DFT results

With r²SCAN+rVV10, we obtain for Bi3Te2S2 (space group C2/m) an E_f of -0.20 eV per atom.